First-principles data

Calculations on SnZrPb2O6 (P4/mmm) with HSE06@PBE yield a theoretical electronic band gap of 3.53 eV.